Formula  Space group  Case  Theory  Electronic density of states near the Fermi level (within about 0.4 eV) [states/eV per atom]
Y5SbBi4  Immm  -  HSE12  0.092
Pt2S3  R-3m  Co substituting for Pt (3-fold site), 1 in 12  rVV10  0.290